Calculated properties

| Compound | Space group | Method | Shortest Cd–neighbor distance in the first coordination shell [Å] | Maximum first-shell bond length around cadmium [Å] |
|---|---|---|---|---|
| MnCdS2 | Cm, #8 | GGA-PBE | 2.537 | 2.569 |
| Cd4SSe3 | Cm | GGA-PBEsol | 2.536 | 2.637 |
| ZnCdS2 | Pm, #6 | GGA-PBEsol | 2.470 | 2.534 |
| Sn2CdZnO6 | Cm, #8 | GGA-PBE | 2.123 | 2.328 |